When Nb7TaLi8O24 (No. 146) is calculated with DFT-r2SCAN, the G is 41 GPa and the Young's modulus is 106 GPa.
When Ti3Ra4O10 (No. 42) is calculated with DFT-r2SCAN, the ΔHf is -3.24 eV/atom.
We ran DFT-PBEsol on a (10-10)-oriented surface of Ta11CrN12 (No. 155) and found that its surface energy is 3.07 J/m2.
We ran DFT-r2SCAN on a (001)-oriented surface of Zn7MgO8 (No. 8) (another cut) and found that its surface energy is 1.20 J/m2.
When CaB2C6 (Cmmm) is calculated with DFT-r2SCAN, the ΔHf is -0.22 eV/atom.
We ran G0W0 with the Bethe-Salpeter equation (from r²SCAN) on CsK2PdF5 (P4/mbm) and found that its calculated optical energy gap from BSE on top of G0W0 is 1.79 eV, its lowest direct exciton energy (G0W0+BSE) is 1.79 eV and its calculated excitonic binding energy entering the optical bandgap is 4.64 eV.
When the neutral selenium vacancy (V_Se) in Mo3KSe3 (No. 176) (Se-rich) is calculated with DFT-r2SCAN, the formation energy E_f is 3.33 eV.
We ran DFT-r2SCAN on a (110)-oriented surface of wurtzite-stannite MgCu2SiS4 and found that its surface energy is 0.39 J/m2.
When ThCr2Si2-type Co2BaAs2 is calculated with r²SCAN+rVV10, the density ρ is 6.92 g/cm^3, the formation energy ΔEcp relative to the most competing phases is -19 meV/atom, the atomisation energy per atom is 4.31 eV/atom and the total density of states (TDOS) at EF is 0.58 per eV per atom.
We ran DFT-r2SCAN on a (0001)-oriented surface of InPd2Se3 (No. 164) and found that its surface energy is 0.26 J/m2.
We ran DFT-r2SCAN on the (110) surface of Fe2MnGe (Fm-3m) and found that its surface energy is 1.63 J/m2.
We ran DFT-r2SCAN on La2Si3O9 (P-1) and found that its G is 28 GPa and its Young's modulus is 67 GPa.
We ran RPA, on RPBE's structures on a (011)-oriented surface of RhNi3Ge4 (No. 6) (sites: 1) and found that its RPA adsorption energy of H2O is -0.23 eV, its RPA adsorption energy of NH3 is -0.68 eV and its ΔΔE_ads(H2O − NH3) at the RPA level is 0.45 eV.
When Ga5AgSe4S4 (No. 111) is calculated with DFT-r2SCAN, the density ρ is 4.54 g/cm^3, the formation energy ΔEcp relative to the most competing phases is 13 meV/atom and the atomisation energy per atom is 3.48 eV/atom.
We ran r²SCAN+rVV10 on Sn3Au8 (No. 12) and found that its density ρ is 14.72 g/cm^3, its formation energy ΔEcp relative to the most competing phases is 56 meV/atom, its atomisation energy per atom is 3.74 eV/atom and its total density of states (TDOS) at EF is 0.27 per eV per atom.
When a (0001)-oriented surface of AlS (No. 160) is calculated with r²SCAN+D4, the surface energy is 0.11 J/m2.
When a (110)-oriented surface of A15 Mo3Si (No. 223) is calculated with r²SCAN+rVV10, the E_vac − EF is 4.66 eV.
When a (10-12)-oriented surface of Hf2YN3 (No. 164) (slab: large) is calculated with DFT-r2SCAN, the oxygen adsorption energy calculated with the r²SCAN functional is -1.54 eV.
When Cu2Tl2GeSe4 (No. 72) is calculated with r²SCAN+rVV10, the density ρ is 7.19 g/cm^3, the formation energy ΔEcp relative to the most competing phases is 18 meV/atom and the atomisation energy per atom is 3.43 eV/atom.
We ran DFT-r2SCAN on a (010)-oriented surface of V5TaC3 (No. 12) and found that its E_vac − EF is 3.46 eV.
When Ag on Mg's site in rock-salt MgSe (Fm-3m) is calculated with the study of a defect (r²SCAN, against HSE06's band edges, with one trapped carrier's self-interaction removed), the E_f(defect) at EF = (EV + EC)/2 for the most favorable chemical potentials is 0.21 eV.
When a (310)-oriented surface of Hf3C2O (No. 12) is calculated with DFT-PBEsol, the E_vac − EF is 2.74 eV.
We ran DFT-r2SCAN on Mn8TiZr3 (No. 156) and found that its elongation of the Wulff shape is 1.13, its equilibrium morphology flatness is 1, its proportion of the equilibrium particle surface occupied by the dominant facet type is 40 %, its average surface energy γ_avg of the Wulff particle is 1.96 J/m2, its E_form (5 nm NP) is 0.091 eV/atom and its sphericity of the Wulff shape is 0.96.
When Zn8Ge8Sb15P (No. 5) is calculated with HSEsol, the calculated energy gap is 0.65 eV.